DFT results

Ga6Ti (#194), Sc-for-Ti substitution, site fraction 1/6 | HSE06 | density of states N(E) averaged over approximately E_F ± 0.4 eV 0.317 states/eV per atom
Ta3NbMn2 (P4/mmm) | HSE06 | calculated E_gap 0.00 eV